Simulation summary

When the recoil ejection of H2O from the surface of hydroxylated monoclinic HfO2(-111), with 2.3 terminal OH, 2.3 bridging OH and 2.3 H2O per nm² (individual trajectory after a 1.59 eV surface-normal kick toward the vacuum on H<sub>2</sub>O as a whole, linked to the slab by 1 O–Hf bond, its O located 0.25 Å below the uppermost atom, 1.31 nm² cell at 0 K) is calculated with r²SCAN molecular dynamics (remark: may be off, as the trajectory didn't conserve energy well), the gain in potential energy (at 13.3 fs) is 0.40 eV, the gain in potential energy (at 29.8 fs) is 0.84 eV, the gain in potential energy (at 49.3 fs) is 1.07 eV, the gain in potential energy (at 71.8 fs) is 1.16 eV and the gain in potential energy (at 100.3 fs) is 1.21 eV. When a single Ta atom adsorbed on Cu(100) at a biaxial strain of −1.5% is calculated with r²SCAN+rVV10 (remark: functionals disagree on its spin), the distance to the nearest Cu atom (at its lowest site) is 2.45 Å, the height above the clean surface's outermost atom (at its lowest site) is 1.69 Å, the Bader charge (at its lowest site) is 0.67 e and the magnitude of its Hirshfeld spin moment (at its lowest site) is 1.27 μB. We ran r²SCAN+rVV10 on the etch step (*Si)(*SiH)2SiF + HF(g) + H2O(g) → (*Si)(*SiH)SiF2 + *SiH2 + H2O(g) (HF breaking the Si-Si chain bond, with H2O as the proton's relay) on slab of Si(110) whose top-layer atoms are each capped with one H (simulation box with 1.25 nm² in-plane area) (remark: its k-points omit Γ, so the gap may be too wide) and found that its lowest unoccupied level of the slab (after the step, with any gaseous product gone, relative to vacuum) is -3.45 eV. We ran DD-r²SCAN on F<sub>O</sub>-Ti<sub>Zr</sub> in m-ZrO<sub>2</sub> (lowest formation energy configuration for each q) (remark: the supercell may bias an open shell's anisotropy; not checked against measurements) and found that its slope of the formation energy with tensile biaxial strain in the (001) plane (charge -1, Fermi level at the valence band top) is -55 meV/% and its slope of the formation energy with tensile strain under uniaxial stress along [100] (charge -1, Fermi level at the valence band top) is -55 meV/%. When interstitial As in zinc-blende GaAs (space group F-43m) (net spin 0 μB at charge +1 and 1 μB at charge 0, in a metastable form at charge 0) is calculated with HISS (remark: such values missed their lab check), the vertical photoionization energy (electron release from charge 0) is 1.38 eV and the vertical emission energy if radiative (hole capture at charge 0) is 0.33 eV. When an ordered monolayer of the phosphonic acid C12H11O3P (R-PO(OH)2 → RPO3H* + ½ H2, R = biphenyl-4-yl) on bare Ag(111) (4.63 molecules per nm², 2 per cell) is calculated with rev-vdW-DF2 (remark: this kind of calculation missed its lab check; such changes were mostly too negative), the change in work function on coating is -0.94 eV. When the S–vacancy pair moving on the O sublattice in β-Ga<sub>2</sub>O<sub>3</sub> (space group C2/m) (path: the lowest for long-range travel along one line, charge 0) is calculated with DFT-HSE06 (remark: not checked against measurements), the migration barrier is 3.52 eV. We ran HSE06 (relaxed in HSE06) on H interstitial in amorphous In-Ga-Zn-O (In:Ga:Zn = 1:3:6) (N = 154 atoms, sample 3, E<sub>F</sub> − E<sub>CBM</sub> = 0, with respect to ½H<sub>2</sub>) (remark: a learned potential made the glass; not checked against measurements; includes a lasting rearrangement of the glass) and found that its formation energy at the most stable site (charge -1, as a hydroxyl beside two trapped electrons) is 0.42 eV. When Pd<sub>Si</sub> in 4H-SiC (4H polytype, charge +1, spin 1/2, on the hexagonal site of Si, about C3v symmetry, nucleus: Pd with 4 C at 2.02 to 2.09 Å, part of the defect, 2.09 Å from the atom with the most spin) is calculated with DFT-HSE06 (remark: transition-metal guests' couplings missed their lab check; the orbital term is left out, and may be large), the axial ¹⁰⁵Pd hyperfine coupling b (A∥ = a + 2b) is -33.4 MHz. We ran DD-RSH-CAM on Pt<sub>Al</sub> in ordered In<sub>0.125</sub>Al<sub>0.875</sub>N (space group Cm) (atomically ordered alloy, substitution at the 2a Wyckoff site, 4 neighbouring N atoms, average site–N distance 1.91 Å) and found that its distance from the Pt atom to its nearest neighbour, N (charge +3) is 1.90 Å, its displacement of the Pt atom from the lattice site (charge +3) is 0.04 Å, its distance from the Pt atom to its nearest neighbour, N (charge +2) is 1.97 Å, its displacement of the Pt atom from the lattice site (charge +2) is 0.02 Å, its distance from the Pt atom to its nearest neighbour, N (charge +1) is 1.98 Å and its displacement of the Pt atom from the lattice site (charge +1) is 0.04 Å. We ran PBEsol on HSE06 geometries on Zr<sub>In</sub>-F<sub>i</sub> in cubic In<sub>2</sub>O<sub>3</sub> (+1 charge state, spin-1/2, at the In site with 6 O neighbors at an average distance of 2.19 Å, near-C1 symmetry) (remark: a lower, rearranged state exists) and found that its net spin on all the F atoms is 0.09 electrons, its net spin on all the In atoms is -0.01 electrons, its net spin on all the O atoms is 0.93 electrons and its net spin on all the Zr atoms is -0.01 electrons. When interfacial diffusion of B at the Rh(111)/Ti(0001) coincidence interface (surface cell ratio 16:13, misorientation 13.9°, Ti strain ε1 = 1.6%, ε2 = 1.6%) is calculated with DFT-PBEsol (remark: the same calculation in r2SCAN missed its lab check; an idealized interface; metastable, as the host can rebuild around the defect), the activation energy including any defect formation (along [-101]) is 1.53 eV, the activation energy including any defect formation (along [1-21]) is 1.53 eV, the activation energy in the easiest direction minus the bulk's is -0.77 eV and the activation energy in the easiest direction minus the bulk's, plus the segregation energy is -1.08 eV. When the oxygen adatom on the HfSi (210) facet terminated by Si (axis convention b < c < a) is calculated with optB88-vdW//rev-vdW-DF2 (remark: the same calculation in rev-vdW-DF2 missed its lab check), the formation energy (against H2O(g) and H2(g)) is -1.88 eV. When a surface Ti atom (bonded to 5 O, and to N of the adsorbate; 1.6 Å below the adsorbate-free surface's top heavy atom) beside intact adsorbed aniline on anatase TiO<sub>2</sub>(001) hydroxylated to 4.7 terminal OH groups/nm² (θ = 0.78 nm⁻²) is calculated with HSE06 ΔSCF on r²SCAN+rVV10 geometries (remark: the real surface's full reconstruction is left out; less sure, as electrons probably drifted into a level that the hole pulls down; less sure for a transition metal in a compound), the core-level Ti 2p3/2 binding-energy shift (relative to the substrate's own line) is -0.31 eV. We ran PBEsol ΔSCF on r²SCAN+rVV10 geometries on a C atom (in C8H19HfN2O2; bonded to 2 O and C) of the adsorbed product of the step O-Hf(NEtMe)3* + AcOH → O-Hf(NEtMe)2(OAc)* + HNEtMe (earlier: Hf(NEtMe)4 binds at O-H and loses NEtMe as HNEtMe) on α-cristobalite SiO<sub>2</sub>(101) with 4.9 Q³ silanols/nm² (θ = 0.61 nm⁻²) (remark: not checked against measurements; the product may have lower forms; less sure, as electrons probably drifted into a level that the hole pulls down) and found that its core-level C 1s binding-energy shift (relative to C bonded to 2 O and C in gaseous AcOH) is -1.39 eV. When an added C atom (bonded to 3 O at 1.24 to 1.31 Å; 4.7 Å into the amorphous InGaZnO4 from the interface) at C on O's site with added F (charge +5; 4.4 Å into the amorphous InGaZnO4 from the interface) in a stack of amorphous SiO2 on amorphous InGaZnO4 (model 2) is calculated with DFT-HSE06 (remark: one small model of the interface; includes a wider rearrangement of the stack; an unsure alignment; atoms move off their sites), the intrinsic-atomic-orbital (IAO) charge of C (ground state) is 0.75 e. We ran DFT-r2SCAN on grain boundary diffusion of Ca along the Σ5 (310)[001] symmetric tilt grain boundary in fcc Rh (remark: this method missed its lab check) and found that its migration barrier of the pair of substitutional Ca and a vacancy on Rh sites (along [001]) is 2.42 eV, its migration barrier of the pair of substitutional Ca and a vacancy on Rh sites (along [1-30]) is 2.65 eV, its migration barrier of the Ca interstitial or interstitialcy (along [001]) is 2.04 eV and its migration barrier of the Ca interstitial or interstitialcy (along [1-30]) is 2.31 eV. We ran PBEsol on HSE06 geometries on Ga<sub>Al</sub>-Cu<sub>i</sub> in sapphire (Al<sub>2</sub>O<sub>3</sub>) (charge 0, spin 1/2, about C3 symmetry, nucleus: Ga with 3 O at 1.91 to 1.92 Å and 1 Cu at 2.10 Å, part of the defect and with the most spin) (remark: this charge is never the stable one; the isotropic part lacks core polarization) and found that its isotropic ⁶⁹Ga hyperfine coupling a is 5090 MHz and its axial ⁶⁹Ga hyperfine coupling b (A∥ = a + 2b) is 39.0 MHz. When adsorbed N<sub>2</sub>O on Mo(110) with preadsorbed (CH<sub>3</sub>)<sub>3</sub>CN at 2.9 per nm² (slab area 1.75 × 10⁻¹⁴ cm² per cell) is calculated with r²SCAN+rVV10//rev-vdW-DF2 (remark: the same calculation in rev-vdW-DF2 missed its lab check on clean surfaces; an adsorbed state may be short-lived; it may split as it lands), the adsorption energy (negative if bound) is -2.61 eV. When perovskite SrZrO3 with 1 Zn for Sr in 8 formula units (stress-free, space group Pm, pseudocubic axes a ≤ b ≤ c) is calculated with DFT-PBEsol (remark: not checked against measurements; the cell is polar, so this may be a frozen ferroelectric's response; includes local shifts around the defects), the ionic polarization from formal charges is 15.3 μC/cm². We ran binary-encounter-Bethe (BEB) theory on Hartree-Fock orbitals with an ωB97M-V threshold on gaseous CoCl2(tmeda) (name: dichloro(tetramethylethylenediamine)cobalt) (remark: not checked against measurements) and found that its total electron-impact ionization cross section at 10 eV is 0.106 Å². We ran optB88-vdW//rev-vdW-DF2 on the reaction CH3CCHC(CH2)O* → CH2CCHC(CH2)O* + H* on Ni/Si-terminated NiSi(010) (axes b < a < c) (remark: the same calculation in rev-vdW-DF2 missed its lab check) and found that its activation barrier from the adsorbed reactant is 0.98 eV. When RhCl3 + BBr3 → RhBrCl2 + BBr2Cl (gas-phase ligand exchange) is calculated with transition-state theory with Eckart tunneling on r²SCAN-D4//ωB97X-D3(BJ) (remark: not checked against measurements; in ωB97M-V at 300 °C it's limited by collisions, so only an upper bound; a ground state's spin is unsure; a lower saddle may exist; overstated, as the saddle lies below the reactants), the log10 of the rate constant in cm³ molecule⁻¹ s⁻¹ (100 °C, high-pressure limit) is -9.7, the log10 of the rate constant in cm³ molecule⁻¹ s⁻¹ (200 °C, high-pressure limit) is -9.6, the log10 of the rate constant in cm³ molecule⁻¹ s⁻¹ (300 °C, high-pressure limit) is -9.6 and the log10 of the rate constant in cm³ molecule⁻¹ s⁻¹ (400 °C, high-pressure limit) is -9.8. When an N atom (in C3H8N; bonded to 2 C, and to Ti of the surface) of reacted Ti(NEtMe)4 (split into C9H24N3Ti (on Si and Ti) and C3H8N (on Ti)) on clean C54 TiSi<sub>2</sub>(001) surface (θ = 0.64 nm⁻²) is calculated with r²SCAN on r²SCAN+rVV10 geometries (remark: the thin slab distorts; the surface is metastable, as it has a lower form; other products may be lower), the Bader charge of N (ground state) is -1.24 e, the Bader charge of N (with the core hole, counting its charge) is -1.19 e and the adsorbate's gain of Bader electrons with the core hole (which overstates the charge transfer) is 0.63. We ran r²SCAN+rVV10 on a polar orthorhombic Hf<sub>0.5</sub>Zr<sub>0.5</sub>O<sub>2</sub>(111) thin film (space group Pca2_1) with iridium (111) top and bottom electrodes shorted together (6 cation planes thick, ordered alloy, fcc Ir strained to fit the film, abrupt single-domain model, polarization counted from cubic fluorite, with 1/2 O added and 1/2 H added for each outermost cation at its top interface) (remark: not checked against measurements) and found that its difference between the polarities in the two interfaces' mean electron barrier (polarized up minus down) is 0.13 eV, its energy difference between the polarities (polarized up minus down) is -0.35 J/m² and its voltage on the top electrode that makes both polarities equally stable (to first order) is 0.49 V. When the vapor-phase conversion of SiH<sub>2</sub>(CH<sub>3</sub>)<sub>2</sub> and AlH<sub>3</sub> into SiH<sub>3</sub>CH<sub>3</sub> and AlH<sub>2</sub>(CH<sub>3</sub>) by exchange of ligands is calculated with ωB97X-D3(BJ), the reaction entropy at 298 K and 1 bar is 21.7 J/(mol K) and the zero-point contribution to the reaction enthalpy is 0.7 kJ/mol. When Ga on Al's site next to a vacancy of Al in wurtzite AlN (space group P63mc) (charge -2, spin 1/2, about Cs symmetry, nucleus: N with 3 Al at 1.79 to 1.80 Å, 3.48 Å from the atom with the most spin, mean of 2 alike) is calculated with DFT-HSE06, the isotropic ¹⁴N hyperfine coupling a is 2.03 MHz, the axial ¹⁴N hyperfine coupling b (A∥ = a + 2b) is 1.48 MHz, the quadrupole coupling eQVzz/h of ¹⁴N is -0.53 MHz, the field-gradient asymmetry η is 0.40, the net spin on the atom (in its Voronoi cell) is 0.027 electrons and the net s spin on the atom (in its PAW sphere) is 0.001 electrons. We ran r²SCAN+rVV10 on a short-circuited TiN(111)/Al<sub>0.67</sub>Sc<sub>0.33</sub>N(0001)/TiN(111) capacitor with a wurtzite film and Ti-terminated electrodes (8 cation planes thick, ordered alloy with zigzag chains of the rarer cation, rock-salt TiN strained to fit the film, single domain, with Y in place of all the outermost cations at its top interface, polarized away from the top interface, planes counted from the interface that the polarization points away from) (remark: not checked against measurements; the electrode is strained by up to 5.6%) and found that its out-of-plane polar cation-anion offset in cation plane 7 is 0.56 Å and its out-of-plane polar cation-anion offset in cation plane 8 is 0.60 Å. When Si–O bond scission in aqueous Si(OH)<sub>3</sub>-OSi(OH)<sub>2</sub>F, a molecular model of SiO<sub>2</sub>, by H2O with the aid of H<sub>3</sub>PO<sub>4</sub> (3 additional explicit water molecules, 1 M etchant, associative mechanism) is calculated with B3LYP-D4/C-PCM (remark: this method missed its lab check), the Gibbs energy rise at 25 °C (between the two points that set ωB97M-V's barrier) is 66.8 kJ/mol. We ran PBE0-D4//rev-vdW-DF2 on the sublimation 1/3 Ga3(CH2SiMe3)6(N3)3(s) → GaC8H22N3Si2(g) (CH2SiMe3 has SMILES C[Si](C)(C)[CH2-]) (molecular solid crystallizing in P-1, primitive cell containing 2 formula units) (remark: the same calculation in rev-vdW-DF2 missed its lab check on differences between like compounds) and found that its static sublimation energy (no vibrations) is 150.8 kJ/mol and its sublimation enthalpy at 298 K (estimated as the static energy minus 2RT) is 145.8 kJ/mol. We ran optB88-vdW on rev-vdW-DF2 geometries on an ordered monolayer of the thiol C7H8S (R-SH → RS* + ½ H2, R = benzyl) on bare (110) surface of RuAl (surface density 3.19 molecules per nm², 2 in each cell) (remark: this kind of calculation missed its lab check; r2SCAN+rVV10's magnetism here may be an artefact; such changes were mostly too negative; noisy by about 0.05 eV; a ring has leant over, and binds through its carbons) and found that its change in work function on coating is -1.33 eV. We ran DFT-PBEsol on Cl diffusion along the coincidence interface of Rh(111) with TiN(001) (commensurate 16:11 interface supercell, rotated 4.3°, TiN strained 2.4%/-0.8%) (remark: the same calculation in r2SCAN missed its lab check; an idealized interface) and found that its activation energy including any defect formation (along [-101]) is 2.20 eV, its activation energy including any defect formation (along [1-21]) is 2.20 eV, its activation energy in the easiest direction minus the bulk's is -0.97 eV and its activation energy in the easiest direction minus the bulk's, plus the segregation energy is -2.70 eV.